DFT results

Formula	System	Functional	Remark	log₁₀ kub (s⁻¹), upper bound at T = 300 °C and p(N₂) = 100 Pa
gas-phase reaction Rh(Me-amd)(CO)2 → Rh(CO)2 + Me-amd	Me-amd: N,N'-dimethylacetamidinate	a collision-limit estimate on r2SCAN-D4//PBE0-D3(BJ) with Lindemann falloff	not checked against measurements	-13.3
gas-phase reaction Rh(Me-amd)(CO)2 → Rh(Me-amd)(CO) + CO	Me-amd: N,N'-dimethylacetamidinate	a collision-limit estimate on ωB97M-V//PBE0-D3(BJ) with Lindemann falloff	not checked against measurements	0.1
gas-phase reaction Mo(CH2CHCH2)4 → Mo(CH2CHCH2)3 + CH2CHCH2	-	a collision-limit estimate on r2SCAN-D4//PBE0-D3(BJ) with Lindemann falloff	not checked against measurements	5.7
the gas-phase reaction MoHCp(CO)3 → MoCp(CO)3 + H	-	a collision-limit estimate on ωB97M-V//PBE0-D3(BJ) with Lindemann falloff	not checked against measurements	-9.4